DFT results

Within r2SCAN on HSE06 geometries, the P_Si–Ti_Si pair in beta-Si3N4 [P63/m] (charge 0, spin 1/2, about C1 symmetry, nucleus: Si with 4 N at 1.67 to 1.74 Å, 2.98 Å from the atom with the most spin) (remark: the isotropic part lacks core polarization) is found to have an isotropic hyperfine constant a(²⁹Si) of -29.4 MHz and an anisotropic ²⁹Si hyperfine constant b (A∥ = a + 2b) of -1.74 MHz. Within DD-PBE0 on HSE06 geometries, the point defect Hg_Si in zincblende SiGe (an ordered alloy, charge -1, spin 1/2, about Cs symmetry, nucleus: Si with 4 Ge at 2.40 Å, 5.97 Å from the atom with the most spin, mean of 2 alike) (remark: sensitive to the k-mesh; the isotropic part lacks core polarization) is found to have an isotropic hyperfine constant a(²⁹Si) of -8.15 MHz and an anisotropic ²⁹Si hyperfine constant b (A∥ = a + 2b) of -2.14 MHz. Within DD-PBE0 on HSE06 geometries, C on Si's site next to Cl on C's site in 4H-SiC [P63mc] (4H polytype, charge 0, spin 1/2, on the hexagonal site of C and the quasi-cubic site of Si, about Cs symmetry, nucleus: Si with 4 C at 1.88 to 1.91 Å and 1 Si at 2.65 Å, 2.65 Å from the atom with the most spin, mean of 2 alike) (remark: the isotropic part lacks core polarization) is found to have an isotropic hyperfine constant a(²⁹Si) of -21.3 MHz and an anisotropic ²⁹Si hyperfine constant b (A∥ = a + 2b) of -1.30 MHz. Pt on Si's site next to Se on Si's site in diamond cubic Si [Fd-3m] (charge +1, spin 1/2, about C1 symmetry, nucleus: Si with 3 Si at 2.33 to 2.37 Å and 1 Pt at 2.34 Å, 2.34 Å from the atom with the most spin) was studied in DFT-HSE06 (remark: sensitive to the k-mesh; rough, as it's sensitive to the k-mesh; the isotropic part lacks core polarization), where its isotropic hyperfine constant a(²⁹Si) equals -104 MHz and its anisotropic ²⁹Si hyperfine constant b (A∥ = a + 2b) equals -21.9 MHz. Within r2SCAN on HSE06 geometries, the point defect Mn_Si in sinoite (Si2N2O) (charge 0, spin 3/2, about C1 symmetry, nucleus: Si with 1 O at 1.62 Å and 3 N at 1.71 to 1.73 Å, 3.03 Å from the atom with the most spin) (remark: the isotropic part lacks core polarization) is found to have an isotropic hyperfine constant a(²⁹Si) of -6.53 MHz and an anisotropic ²⁹Si hyperfine constant b (A∥ = a + 2b) of -0.90 MHz. Within DFT-HSE06, P on Si's site in ZrSiO4 [I41/amd] (charge -2, spin 1/2, about C1 symmetry, nucleus: Si with 4 O at 1.66 to 1.74 Å and 1 P at 2.45 Å, 2.45 Å from the atom with the most spin) (remark: this charge is never the stable one; the isotropic part lacks core polarization) is found to have an isotropic hyperfine constant a(²⁹Si) of -40.0 MHz and an anisotropic ²⁹Si hyperfine constant b (A∥ = a + 2b) of -4.59 MHz. Within DFT-HSE06, the Si_Hf–Vac_Hf pair in tetragonal HfSiO4 [I41/amd] (charge -1, spin 1/2, about C1 symmetry, nucleus: Si with 4 O at 1.59 to 1.67 Å, part of the defect, 3.94 Å from the atom with the most spin) (remark: the isotropic part lacks core polarization) is found to have an isotropic hyperfine constant a(²⁹Si) of 0.01 MHz and an anisotropic ²⁹Si hyperfine constant b (A∥ = a + 2b) of -0.22 MHz. The Ga_Si–Ga_Si pair in alpha-quartz SiO2 [P3221] (charge -1, spin 1/2, about C1 symmetry, nucleus: Si with 4 O at 1.58 to 1.63 Å, 3.62 Å from the atom with the most spin) was studied in DFT-HSE06 (remark: the isotropic part lacks core polarization), where its isotropic hyperfine constant a(²⁹Si) equals 1.12 MHz and its anisotropic ²⁹Si hyperfine constant b (A∥ = a + 2b) equals -0.31 MHz.